Computed values

compound & system & functional & remark & shortest Sb-Sb distance within the cluster [Å] & shortest distance to a surface O atom [Å] & net Bader charge on the cluster [e] & net Hirshfeld spin moment on the cluster [μB] & adhesion energy against the free cluster frozen in this shape (positive if bound) [eV] \\
\hline
4-atom antimony cluster supported on the bare (10-10) surface of wurtzite ZnO & lowest-energy flat-lying configuration & r2SCAN+rVV10 & the flat form isn't level & 2.85 & 2.05 & 0.72 & 0.0 & 4.08 \\